Simulation summary

HSE06 hybrid DFT predicts that trigonal Mg₂Ga₂Se₄S [P3̄m1] has a theoretical layer band gap of 1.85 eV.
r2SCAN+rVV10 gives trigonal Bi₂Ge₂Te₅ [P3̄m1] a theoretical layer band gap of 0.59 eV, a theoretical layer least direct gap of 0.73 eV and a theoretical layer band gap with spin-orbit coupling of 0.00 eV.
HSE06 hybrid DFT predicts that SbP5O15 [P21/m] has a theoretical layer band gap of 1.92 eV.
HSE06 hybrid DFT gives monoclinic SnTe₂S₆ [C2/m] a theoretical layer band gap of 1.39 eV.
HSE06 hybrid DFT predicts that rhombohedral CaMgAsCl [R3̄m] has a theoretical layer band gap of 2.69 eV.
r2SCAN+rVV10 gives ZnIn2TeS3 [P2/m] a theoretical layer band gap of 1.39 eV and a theoretical layer band gap with spin-orbit coupling of 1.31 eV.
HSE06 hybrid DFT gives triclinic Ba(NH₃)₂S₂ [P1̄] a theoretical layer band gap of 2.35 eV.
r2SCAN+rVV10 predicts that orthorhombic InSnF₃ [Cmc2₁] has a theoretical layer band gap of 2.61 eV, a theoretical layer least direct gap of 2.61 eV and a theoretical layer band gap with spin-orbit coupling of 2.59 eV.
HSE06 hybrid DFT gives monoclinic C₄H₆O₆Zn [P2₁/c] a theoretical layer band gap of 4.25 eV.
HSE06 hybrid DFT gives rhombohedral SrB₂H₆ [R3m] a theoretical layer band gap of 5.96 eV.
HSE06 hybrid DFT gives monoclinic RbC₄O₃SF₉ [P2₁/c] a theoretical layer band gap of 7.60 eV.
HSE06 hybrid DFT gives TlHg2PuBr8 [P-1] a theoretical layer band gap of 3.19 eV.
HSE06 hybrid DFT gives CaV2O2F8 [C2/m] a theoretical layer band gap of 5.48 eV.
HSE06 hybrid DFT predicts that rhombohedral MgAl₂Se₂S₂ [R3̄m] has a theoretical layer band gap of 3.40 eV.
r2SCAN+rVV10 predicts that monoclinic Ti₂MoTe₆ [C2/m] has a theoretical layer band gap of 0.00 eV.
r2SCAN+rVV10 gives PtS2 [P63mc] a theoretical layer band gap of 2.06 eV, a theoretical layer least direct gap of 2.19 eV and a theoretical layer band gap with spin-orbit coupling of 2.01 eV.